Computed values

| Crystal | Space group | System | Functional | Remark | Result |
|---|---|---|---|---|---|
| InGaPSb | Pmm2 | - | r2SCAN+D3(BJ) | doubtful: so small a gap may close between the k-points | computed bandgap energy 0.04 eV |
| HfSSe | P-3m1 | neutral point defect V_S, 24-atom host supercell | r2SCAN+D3(BJ) | - | average outward movement of the atoms coordinating the defect site 0.080 Å; maximum host-atom displacement 0.082 Å |
| W3VS4Se4 | P-6m2 | - | PBE+D3(BJ) | - | density of states within about 0.4 eV of the Fermi energy 0.218 states/eV per atom; electron spin polarization in an energy window around EF -24.08 %; largest local magnetic moment (spin contribution) 0.639 μB |
| NiAgAl2 | C2/m | - | PET-OMat-S (machine-learned potential) | - | softest optical mode frequency at q = 0 (negative if unstable) 98.21 cm⁻¹ |
| CoPt2Ni | Pmmm | - | DFT-PBE | - | a-axis length 2.703 Å; cell length b 3.673 Å; unit-cell parameter c 5.411 Å; calculated density 15.70 g/cm^3; average nearest-neighbor distance 2.651 Å; minimum distance between any two atoms 2.650 Å |
| PbCdTe2 | R3m | - | PBE+D3(BJ) | - | mean atomic volume 37.1 Å^3/atom |
| AgCd | P-6m2 | (11-20) surface, 7.5 Å film | DFT-PBEsol | - | γ_surf 0.92 J m⁻² |
| Cd4S3Se | Cm | (010) surface, 10.6 Å film | PBE+D3 | - | γ_surf 0.53 J m⁻² |
| Li3Ag3Cl5Br | P3m1 | neutral point defect V_Ag (site 2 of 3), 36-atom supercell, referenced to the pure elements | DFT-PBEsol | - | formation energy 0.28 eV |
| IrPtAl3 | P3m1 | (11-20) facet, 8.4 Å thick | DFT-PBE | - | γ_surf 1.52 J m⁻² |
| wurtzite InN | - | point defect Si_N, biaxial ε∥ = -1.5% on (0001), doping level 1/18 | SevenNet-l3i5 (machine-learned potential) | - | ΔE_sub 3.09 eV |
| ordered Sn0.125Si0.375Ge0.5 | Cm | - | DFT-PBE | - | a-axis length 15.10 Å; cell length b 4.051 Å; unit-cell parameter c 7.027 Å |
| Li4Mg2AuGa | R3m | (11-20) facet, 4.6 Å thick | DFT-PBE | - | E_vac − EF 3.30 eV |
| ordered W0.5Mo0.5O3 | Pmn21 | - | rVV10 | - | K0 65 GPa |
| In3Ga3As5Sb | P3m1 | neutral point defect V_Ga (site 1 of 3), 36-atom host supercell | DFT-r2SCAN | doubtful: the moment doesn't fit the electron count, so bands are partly filled on this k-mesh | net magnetic moment of the simulation cell (spin only) 0.778 μB; largest local magnetic moment (spin contribution) 0.129 μB |
| CuCl | P42/ncm | 2D sheet, layer number N = 1 | PBE+D3(BJ) | - | average nearest-neighbor distance 2.170 Å; out-of-plane distance between the outermost atoms 3.425 Å; a-axis length 5.329 Å; cell length b 5.474 Å |